crystal  symmetry  method  mean first-shell distance at the Pb site [angstrom]
monoclinic Pb$_4$S$_2$SeTe  No. 6  r²SCAN+rVV10  2.952